At the transition-state theory on optB88-vdW//r²SCAN+rVV10 level, the reaction imidazole* → imidazole at a full inhibitor layer of imidazole (bound by imidazole + OH* → C3H3N2* + H2O; 3.3 per nm²) on amorphous HfO₂ surface with an OH density of 6.7 nm⁻² (in-plane cell area 1.19 nm²) (remark: r2SCAN+rVV10 missed its lab check on layers' densities and losses; no saddle was found; one patch of a glass that a learned potential made; the loss may only thin the layer; with estimated vibrations) shows a log₁₀ of the net reaction rate per surface site (s⁻¹) at 150 °C, side reactions ignored of -4.4, a log₁₀ of the net reaction rate per surface site (s⁻¹) at 250 °C, side reactions ignored of -0.1, a log₁₀ of the net reaction rate per surface site (s⁻¹) at 350 °C, side reactions ignored of 2.7 and a log₁₀ of the net reaction rate per surface site (s⁻¹) at 450 °C, side reactions ignored of 4.8. According to transition-state theory on r²SCAN+rVV10, the reaction Ru(tmm)(CO)3 → Ru(tmm)(CO)3* (between the inhibitors; Ru(tmm)(CO)3 = tricarbonyl(trimethylenemethane)ruthenium) at a full inhibitor layer of (3-aminopropyl)triethoxysilane (bound by APTES → SiC9H22NO3* + ½ H2; 1.3 per nm²) on clean Ru(0001) (surface cell area 1.57 nm², p = 10 Pa) (remark: not checked against measurements; from a constrained structure, not a true saddle; the top may be a constrained point on the way into the layer; with estimated vibrations) has a log₁₀ of the net reaction rate per surface site (s⁻¹) at 150 °C, side reactions ignored of 0.7, a log₁₀ of the net reaction rate per surface site (s⁻¹) at 250 °C, side reactions ignored of 0.3 and a log₁₀ of the net reaction rate per surface site (s⁻¹) at 350 °C, side reactions ignored of 0.0. According to transition-state theory on r²SCAN+rVV10, the reaction Mo(PhEt)2 → C16H19Mo* + H* (by C-H scission; Mo(PhEt)2 = bis(ethylbenzene)molybdenum) at a full inhibitor layer of butanethiol (bound by BuSH → C4H9S* + ½ H2; 6.1 per nm²), less one molecule per cell, on bare W(110) (1.48 nm² cell, gas at 10 Pa) (remark: not checked against measurements; a structure isn't fully relaxed; an unconfirmed saddle; the reference layer relaxed to a lower form; with estimated vibrations) has a log10 of the reaction probability per surface collision at 250 °C of -14.2. At the rev-vdW-DF2//r²SCAN+rVV10 level, the reaction [C7H6O]* + Mo(CO)6 → [C7H6O]Mo(CO)5* + CO at a full inhibitor layer of benzaldehyde (bound by benzaldehyde → benzaldehyde*; 2.2 per nm²) on pristine TiN(100) (in-plane cell area 1.78 nm²) (remark: not checked against measurements; its electronic state is in doubt; other bonds change too) shows a reaction energy before product desorption, relative to the separated reactants of 0.39 eV and a ΔE_rxn (separated reactants → separated products) of 0.61 eV. At the transition-state theory on rev-vdW-DF2//r²SCAN+rVV10 level, the reaction [C4H9S]* + Hf(MeCp)2Me2 → Me* + [C4H9S]Hf(MeCp)2Me (Hf(MeCp)2Me2 = dimethylbis(methylcyclopentadienyl)hafnium) at a full inhibitor layer of butanethiol (bound by BuSH → C4H9S* + ½ H2; 6.1 per nm²), less one molecule per cell, on bare Cu(111) (1.48 nm² cell, gas at 10 Pa) (remark: not checked against measurements; an inhibitor lifts off the surface, over an unknown barrier; from a constrained structure, not a true saddle; the final products' energy is unknown; with estimated vibrations) shows a log₁₀ of the net reaction rate per surface site (s⁻¹) at 150 °C, side reactions ignored of -44.7, a log₁₀ of the net reaction rate per surface site (s⁻¹) at 250 °C, side reactions ignored of -36.6 and a log₁₀ of the net reaction rate per surface site (s⁻¹) at 350 °C, side reactions ignored of -31.1. At the optB88-vdW//r²SCAN+rVV10 level, the reaction CoCp(CO)2 → Co(C5H5)(CO)* + CO (CoCp(CO)2 = dicarbonyl(cyclopentadienyl)cobalt) at a full inhibitor layer of acetic acid (bound by AcOH + OH* → C2H3O2* + H2O; 3.4 per nm²) on amorphous SiO₂ surface with an OH density of 4.1 nm⁻² (in-plane cell area 1.45 nm²) (remark: not checked against measurements; from a constrained structure, not a true saddle; one patch of a glass that a learned potential made; the slab has a lower form) shows a transition-state level, with the zero of energy at the separated reactants of 1.53 eV, an activation barrier relative to the adsorbed state of 2.35 eV and a ΔE_TS, inhibited minus uninhibited surface, each at its best site of 0.35 eV. According to transition-state theory on HSE06-D3(BJ)//r²SCAN+rVV10, the reaction Ru(cymene)(chd·H)* + H2 → Ru(chd·H)(H2)* + cymene on β-Si3N4(0001) with 6.0 OH and 6.0 NH per nm², carrying the product of O-H* + Ru(cymene)(chd) → O-Ru(cymene)(chd·H)* (1.50 nm² cell, gas at 10 Pa) (remark: not checked against measurements; a lower path may exist; from a constrained structure, not a true saddle; the slab has a lower form; with estimated vibrations) has a log₁₀ of the net reaction rate per surface site (s⁻¹) at 150 °C, side reactions ignored of -10.8, a log₁₀ of the net reaction rate per surface site (s⁻¹) at 250 °C, side reactions ignored of -7.7, a log₁₀ of the net reaction rate per surface site (s⁻¹) at 350 °C, side reactions ignored of -5.7 and a log₁₀ of the net reaction rate per surface site (s⁻¹) at 450 °C, side reactions ignored of -4.2.